DFT results

Crystal; Space group; Theory; Formation energy per atom [eV per atom]
Ca2AlVO6; P21/c; r²SCAN; -3.12
Ca2AlO3Cl; P4/nmm; r2SCAN+rVV10; -3.25
PtAg3; C2/m, monoclinic; r²SCAN; -0.03
Ti3Zn4; P63/m, hexagonal; r²SCAN; -0.17
Pd6Bi2Te; Immm, orthorhombic; r²SCAN; -0.20
Fr(H2SeO3)(HSeO3); P1, triclinic; r²SCAN; -1.09
Sc7Ir2S2; Imm2, orthorhombic; r²SCAN; -1.23
CeCu6O8I; Fm-3m, cubic; r²SCAN; -1.27
V3CoNi12; P4/mmm, tetragonal; r²SCAN; -0.12
K2NpO2Cl4; C2/m, monoclinic; r2SCAN+U; -2.32
YNbAl; P4/nmm, tetragonal; r²SCAN; -0.27
K2TcI4Br2; C2/m, monoclinic; r2SCAN+rVV10; -1.02